Relaxed structures from a DFT study of these cases:
- (1-ethyl-1,4-cyclohexadiene)(ethylbenzene)ruthenium adsorbed on a full inhibitor layer of butanethiol (bound by BuSH → C4H9S* + ½ H2; 6.1 per nm²) on bare Cu(111)
- the reaction Ru(PhEt)(Et-chd) → Ru(Et-chd)* + PhEt* (Ru(PhEt)(Et-chd) = (1-ethyl-1,4-cyclohexadiene)(ethylbenzene)ruthenium) at a full inhibitor layer of butanethiol (bound by BuSH → C4H9S* + ½ H2; 6.1 per nm²) on bare Cu(111)
- the reaction Ru(PhEt)(Et-chd) → Ru(PhEt)* + Et-chd* (Ru(PhEt)(Et-chd) = (1-ethyl-1,4-cyclohexadiene)(ethylbenzene)ruthenium) at a full inhibitor layer of butanethiol (bound by BuSH → C4H9S* + ½ H2; 6.1 per nm²) on bare Cu(111)
- the reaction [C4H9S]* + Ru(PhEt)(Et-chd) → [C4H9S]Ru(PhEt)* + Et-chd (Ru(PhEt)(Et-chd) = (1-ethyl-1,4-cyclohexadiene)(ethylbenzene)ruthenium) at a full inhibitor layer of butanethiol (bound by BuSH → C4H9S* + ½ H2; 6.1 per nm²) on bare Cu(111)
- (1-ethyl-1,4-cyclohexadiene)(ethylbenzene)ruthenium adsorbed on a full inhibitor layer of butanethiol (bound by BuSH → C4H9S* + ½ H2; 6.1 per nm²), less one molecule per cell, on bare Cu(111)
- the reaction Ru(PhEt)(Et-chd) → Ru(Et-chd)* + PhEt* (Ru(PhEt)(Et-chd) = (1-ethyl-1,4-cyclohexadiene)(ethylbenzene)ruthenium) at a full inhibitor layer of butanethiol (bound by BuSH → C4H9S* + ½ H2; 6.1 per nm²), less one molecule per cell, on bare Cu(111)
- the reaction [C4H9S]* + Ru(PhEt)(Et-chd) → [C4H9S]Ru(PhEt)* + Et-chd (Ru(PhEt)(Et-chd) = (1-ethyl-1,4-cyclohexadiene)(ethylbenzene)ruthenium) at a full inhibitor layer of butanethiol (bound by BuSH → C4H9S* + ½ H2; 6.1 per nm²), less one molecule per cell, on bare Cu(111)
- the reaction Ru(PhEt)(Et-chd) → Ru(PhEt)* + Et-chd* (Ru(PhEt)(Et-chd) = (1-ethyl-1,4-cyclohexadiene)(ethylbenzene)ruthenium) at a full inhibitor layer of butanethiol (bound by BuSH → C4H9S* + ½ H2; 6.1 per nm²), less one molecule per cell, on bare Cu(111)

They can include metastable forms and reference structures, such as a clean host or a free molecule. Learned potentials proposed many of the starting structures, and made any amorphous part.

A slab (C48Cu108H94RuS8), relaxed in r2SCAN+rVV10 with the first 54 atoms held:
259
Lattice="13.0813 0 0 -6.5407 11.3288 0 0 0 35" pbc="T T F"
Cu 2.907 0 6
Cu 7.267 0 6
Cu 11.628 0 6
Cu 0.727 1.259 6
Cu 5.087 1.259 6
Cu 9.448 1.259 6
Cu -1.454 2.518 6
Cu 2.907 2.518 6
Cu 7.267 2.518 6
Cu 0.727 3.776 6
Cu 5.087 3.776 6
Cu 9.448 3.776 6
Cu -1.454 5.035 6
Cu 2.907 5.035 6
Cu 7.267 5.035 6
Cu -3.634 6.294 6
Cu 0.727 6.294 6
Cu 5.087 6.294 6
Cu -1.454 7.553 6
Cu 2.907 7.553 6
Cu 7.267 7.553 6
Cu -3.634 8.811 6
Cu 0.727 8.811 6
Cu 5.087 8.811 6
Cu -5.814 10.07 6
Cu -1.453 10.07 6
Cu 2.907 10.07 6
Cu 1.454 0 8.055
Cu 5.814 0 8.055
Cu 10.174 0 8.055
Cu -0.727 1.259 8.055
Cu 3.634 1.259 8.055
Cu 7.994 1.259 8.055
Cu 1.454 2.518 8.055
Cu 5.814 2.518 8.055
Cu 10.174 2.518 8.055
Cu -0.727 3.776 8.055
Cu 3.634 3.776 8.055
Cu 7.994 3.776 8.055
Cu -2.907 5.035 8.055
Cu 1.454 5.035 8.055
Cu 5.814 5.035 8.055
Cu -0.727 6.294 8.055
Cu 3.634 6.294 8.055
Cu 7.994 6.294 8.055
Cu -2.907 7.553 8.055
Cu 1.454 7.553 8.055
Cu 5.814 7.553 8.055
Cu -5.087 8.811 8.055
Cu -0.727 8.811 8.055
Cu 3.634 8.811 8.055
Cu -2.907 10.07 8.055
Cu 1.454 10.07 8.055
Cu 5.814 10.07 8.055
Cu 2.173 1.25 10.137
Cu 6.529 1.244 10.135
Cu 10.887 1.247 10.141
Cu -0.009 2.505 10.075
Cu 4.359 2.525 10.115
Cu 8.717 2.52 10.103
Cu 2.185 3.749 10.093
Cu 6.524 3.745 10.106
Cu 10.895 3.747 10.1
Cu -0.034 5.025 10.084
Cu 4.356 5.025 10.1
Cu 8.722 5.025 10.103
Cu -2.189 6.301 10.096
Cu 2.184 6.302 10.092
Cu 6.523 6.303 10.103
Cu -0.009 7.544 10.076
Cu 4.359 7.525 10.114
Cu 8.72 7.528 10.103
Cu -2.193 8.804 10.139
Cu 2.172 8.803 10.138
Cu 6.531 8.806 10.13
Cu -4.358 10.066 10.092
Cu 0.003 10.063 10.1
Cu 4.365 10.068 10.093
Cu -2.175 11.316 10.093
Cu 2.182 11.315 10.095
Cu 6.544 11.315 10.099
Cu 0.733 1.29 12.149
Cu 5.088 1.28 12.147
Cu 0.725 3.804 12.089
Cu -1.444 5.026 12.122
Cu 2.862 5.03 12.097
Cu 7.284 5.025 12.063
Cu 0.726 6.252 12.089
Cu -3.632 8.791 12.15
Cu 5.092 8.779 12.139
Cu -5.805 10.123 12.133
Cu -1.444 10.116 12.144
Cu 2.914 10.116 12.135
Cu -3.624 11.268 12.132
Cu 0.735 11.261 12.139
Cu 5.096 11.268 12.149
Cu 9.453 1.266 12.152
Cu -1.431 2.565 12.159
Cu 2.879 2.603 12.185
Cu 7.268 2.58 12.162
Cu 9.47 3.748 12.171
Cu 5.092 3.783 12.204
Cu -3.612 6.304 12.174
Cu 5.093 6.276 12.198
Cu -1.435 7.485 12.151
Cu 2.877 7.457 12.185
Cu 7.269 7.47 12.155
Cu 0.73 8.766 12.151
S 3.554 1.238 13.888
S 7.912 1.245 13.901
S 12.297 1.246 13.921
S -0.799 8.798 13.911
S 3.572 8.812 13.884
S 7.9 8.795 13.894
S 10.019 5.022 14.008
S 4.961 5.04 14.105
H 7.121 4.141 14.745
H -0.943 4.145 14.815
H -0.969 5.924 14.844
H 7.124 5.911 14.767
C 6.548 5.024 15.047
C -1.542 5.022 15.079
H 5.411 0.493 15.221
H 9.769 0.487 15.235
H 5.273 7.793 15.229
H -3.314 9.497 15.242
H 1.056 0.451 15.257
C 4.687 1.301 15.349
H 0.932 2.213 15.313
H 5.214 2.256 15.279
H 9.588 2.251 15.292
H -3.523 7.736 15.268
H 0.907 7.793 15.289
C 4.7 8.716 15.346
H 1.052 9.554 15.25
H 5.384 9.564 15.269
C 0.36 1.284 15.379
C 9.05 1.301 15.361
C -4.046 8.693 15.352
C 0.346 8.728 15.364
C -1.982 4.992 16.528
C 6.285 5.004 16.542
H 3.335 0.23 16.621
H 7.71 0.227 16.646
C 3.899 1.171 16.637
C 8.26 1.176 16.649
H 3.211 7.881 16.641
C 3.897 8.735 16.631
C -4.837 8.807 16.641
H -1.029 9.76 16.642
H 12.065 0.255 16.661
C -0.432 1.184 16.669
H 3.157 1.974 16.696
H 7.501 1.965 16.695
H 11.918 2 16.719
H 10.48 4.104 16.696
H -2.633 5.852 16.722
H -1.186 8.016 16.694
H 7.474 8.029 16.668
C -0.45 8.828 16.651
H 3.272 9.637 16.654
H -5.372 9.764 16.655
H 5.69 4.12 16.803
H 5.674 5.872 16.82
H 8.198 4.154 17.012
H 8.168 5.897 17.057
C 7.589 5.008 17.329
H -0.185 4.134 17.359
H -0.213 5.887 17.373
C -0.836 4.999 17.531
H 1.217 0.423 17.822
H 5.57 0.442 17.784
H 9.93 0.476 17.816
H -3.159 9.457 17.821
H 5.501 9.525 17.835
H 1.2 9.571 17.813
C 0.462 1.212 17.905
C 4.791 1.207 17.875
C 9.153 1.246 17.886
H 1.022 2.155 17.933
H 5.316 2.168 17.916
H 9.683 2.206 17.893
H -3.434 7.731 17.869
H 0.983 7.842 17.924
H 5.381 7.783 17.868
C -3.948 8.7 17.877
C 4.781 8.7 17.875
C 0.435 8.791 17.893
C 7.375 4.96 18.833
C -1.374 4.981 18.955
H -1.989 4.092 19.126
H 6.826 4.058 19.114
H -2.007 5.853 19.143
H 3.487 0.038 19.159
H 7.874 0.109 19.225
H 12.201 0.103 19.206
C -0.316 1.041 19.202
C 4.006 1.001 19.163
C 8.379 1.079 19.187
H 1.749 5.282 19.241
H 6.788 5.818 19.175
H 3.256 7.956 19.227
C 3.976 8.776 19.166
C -4.724 8.857 19.178
C -0.356 8.977 19.18
H 3.413 9.712 19.226
H -5.227 9.827 19.222
H -0.897 9.927 19.176
H 3.256 1.784 19.292
H 7.611 1.85 19.289
H -1.034 1.854 19.342
H 4.226 5.661 19.333
H 7.589 8.085 19.272
H -1.093 8.18 19.31
H 8.322 4.964 19.379
H -0.579 4.99 19.699
C 2.354 4.72 19.943
H 4.66 1.025 20.038
C 3.76 4.944 19.997
H 4.619 8.713 20.047
H -4.065 8.782 20.046
H 0.354 1.03 20.065
H 9.039 1.145 20.055
H 0.298 8.97 20.054
H 0.685 3.532 20.652
C 1.746 3.72 20.749
C 4.521 4.251 20.949
H 0.074 6.756 20.95
H 5.581 4.444 21.047
H 2.249 7.92 21.313
C 2.492 3.034 21.725
C 3.881 3.356 21.847
Ru 2.809 5.25 22.044
C -0.082 6.616 22.023
H -1.957 7.724 22.039
H 1.972 1.01 22.102
H -0.577 5.646 22.148
H -0.237 2.19 22.152
C 2.348 7.353 22.234
H -0.535 8.702 22.429
C 1.887 1.979 22.611
H 4.464 2.873 22.623
C -0.995 7.72 22.559
C 1.25 6.598 22.717
H 4.329 8.077 22.673
C 0.437 2.229 23.009
C 3.468 7.666 23.204
H 2.504 1.898 23.51
H 0.338 3.213 23.471
H -1.192 7.583 23.624
H 0.101 1.474 23.721
C 3.763 6.258 23.678
H 4.78 5.963 23.913
H 3.201 8.377 24.005
C 2.664 5.509 24.171
C 1.319 6.198 24.179
H 0.52 5.488 24.41
H 2.831 4.631 24.788
H 1.23 7.036 24.892
